Task: estimate the DFT-PBEsol result for BaAuSeF (No. 129) (using the BaAgSeF cell parameters).
Answer: average nearest-neighbor distance 2.688 angstrom and mean bond length between the Au site and its 8 nearest neighbours 2.892 angstrom

Task: estimate the DFT-HSE06 result for Cd₄GeSiO₈ (No. 10) (using the Cd₄SnSiO₈ cell parameters).
Answer: average nearest-neighbor distance 2.002 angstrom and mean bond length between the Ge site and its 6 nearest neighbours 1.958 angstrom

Q: What does rev-vdW-DF2 give for HfTaSnS₆ (No. 8) (using the HfVSnS₆ cell parameters)?
A: The average nearest-neighbor distance is 2.491 angstrom and the mean bond length between the Ta site and its 6 nearest neighbours is 2.473 angstrom.

Q: What does DFT-r2SCAN give for ordered Mg₀.₂₅Zn₀.₇₅O (No. 26) (shear strain of +3% between the [010] and [001] directions)?
A: The average nearest-neighbor distance is 1.968 angstrom, the minimum distance from O to its nearest neighbors is 1.956 angstrom and the maximum distance from O to its first-shell neighbors is 1.989 angstrom.

Task: estimate the DFT-r2SCAN result for A15 V₃Pd (shear strain of +3.38% between the [001] and [110] directions).
Answer: average nearest-neighbor distance 2.457 angstrom, minimum distance from V to its nearest neighbors 2.391 angstrom and maximum distance from V to its first-shell neighbors 2.988 angstrom

Q: What does DFT-r2SCAN give for Ti₃Co₂Ni (No. 15) (-2.25% uniaxial deformation along [001], cell otherwise fixed)?
A: The average nearest-neighbor distance is 2.426 angstrom, the minimum distance from Ni to its nearest neighbors is 2.407 angstrom and the maximum distance from Ni to its first-shell neighbors is 2.929 angstrom.

Q: What does HSE06+D3 give for osmium tetrachloride (OsCl₄) (No. 65) ((001)-plane biaxial strain: +2%, cell clamped out of plane)?
A: The average nearest-neighbor distance is 2.303 angstrom, the minimum distance from Cl to its nearest neighbors is 2.253 angstrom and the maximum distance from Cl to its first-shell neighbors is 2.377 angstrom.

Q: What does DFT-PBEsol give for CrCu₂ (No. 139) (using the CrAu₂ cell parameters)?
A: The average nearest-neighbor distance is 2.774 angstrom and the mean bond length between the Cu site and its 10 nearest neighbours is 2.787 angstrom.